Compound & Space group & Functional & Result \\
\hline
TaInMg2O6 & R3 & r²SCAN & m*_DOS (electrons) 2.4 m_e; effective conduction band density of states (300 K) 9.5e+19 per cm³; gap to the next-higher conduction band 0.82 eV; hole effective mass 2.6 m_e; hole density-of-states effective mass 5.9 m_e; valence band effective density of states N_v at 300 K 3.6e+20 per cm³ \\
WTe2 & P-6m2 & r2SCAN+rVV10 & m*_DOS (electrons) 2.5 m_e; effective conduction band density of states (300 K) 9.7e+19 per cm³; gap to the next-higher conduction band 0.73 eV; hole effective mass 0.65 m_e; hole density-of-states effective mass 1.3 m_e; valence band effective density of states N_v at 300 K 3.7e+19 per cm³ \\
Al2Sn2Se5 & C2/m & r2SCAN+rVV10 & m*_DOS (electrons) 0.82 m_e; effective conduction band density of states (300 K) 1.9e+19 per cm³; gap to the next-higher conduction band 0.85 eV; hole effective mass 0.90 m_e; hole density-of-states effective mass 2.4 m_e; valence band effective density of states N_v at 300 K 9.4e+19 per cm³ \\
NiMnO(BO3) & Pc & r2SCAN+U & m*_DOS (electrons) 7.8 m_e; effective conduction band density of states (300 K) 5.5e+20 per cm³; separation between the lowest conduction band and the next one of the same spin 0.00 eV; hole effective mass 5.0 m_e; hole density-of-states effective mass 6.0 m_e; valence band effective density of states N_v at 300 K 3.7e+20 per cm³ \\
Sr2Cs3I2Cl5 & I4/mmm & r2SCAN+rVV10 & m*_DOS (electrons) 0.37 m_e; effective conduction band density of states (300 K) 5.8e+18 per cm³; gap to the next-higher conduction band 0.35 eV; hole effective mass 3.4 m_e; hole density-of-states effective mass 8.5 m_e; valence band effective density of states N_v at 300 K 6.2e+20 per cm³ \\
ThLaN2I & P21/m & r2SCAN+rVV10 & m*_DOS (electrons) 1.8 m_e; effective conduction band density of states (300 K) 5.8e+19 per cm³; gap to the next-higher conduction band 0.00 eV; hole effective mass 1.6 m_e; hole density-of-states effective mass 5.8 m_e; valence band effective density of states N_v at 300 K 3.5e+20 per cm³ \\
TaLi5O5 & C2/c & r²SCAN & m*_DOS (electrons) 0.77 m_e; effective conduction band density of states (300 K) 1.7e+19 per cm³; gap to the next-higher conduction band 0.49 eV; hole effective mass 3.6 m_e; hole density-of-states effective mass 11 m_e; valence band effective density of states N_v at 300 K 9.3e+20 per cm³ \\
C24H40O2 & P-1 & r2SCAN+rVV10 & m*_DOS (electrons) 7.5 m_e; effective conduction band density of states (300 K) 5.1e+20 per cm³; gap to the next-higher conduction band 0.16 eV; hole effective mass 14 m_e; hole density-of-states effective mass 10 m_e; valence band effective density of states N_v at 300 K 8.5e+20 per cm³ \\
Ca2GeSe4 & Ama2 & r2SCAN+rVV10 & m*_DOS (electrons) 0.44 m_e; effective conduction band density of states (300 K) 7.4e+18 per cm³; gap to the next-higher conduction band 0.72 eV; hole effective mass 1.1 m_e; hole density-of-states effective mass 1.8 m_e; valence band effective density of states N_v at 300 K 6.3e+19 per cm³ \\
Na2Zn(SO4)2·4H2O & P21/c & r²SCAN & m*_DOS (electrons) 0.52 m_e; effective conduction band density of states (300 K) 9.5e+18 per cm³; gap to the next-higher conduction band 1.22 eV; hole effective mass 16 m_e; hole density-of-states effective mass 15 m_e; valence band effective density of states N_v at 300 K 1.5e+21 per cm³ \\
CuAsO4 & I-4 & r²SCAN & m*_DOS (electrons) 16 m_e; effective conduction band density of states (300 K) 1.6e+21 per cm³; gap to the next-higher conduction band 3.10 eV; hole effective mass 2.9 m_e; hole density-of-states effective mass 4.8 m_e; valence band effective density of states N_v at 300 K 2.6e+20 per cm³ \\
Bi2Se2IBr & P3m1 & r2SCAN+rVV10 & m*_DOS (electrons) 0.71 m_e; effective conduction band density of states (300 K) 1.5e+19 per cm³; gap to the next-higher conduction band 0.55 eV; hole effective mass 1.7 m_e; hole density-of-states effective mass 5.4 m_e; valence band effective density of states N_v at 300 K 3.1e+20 per cm³ \\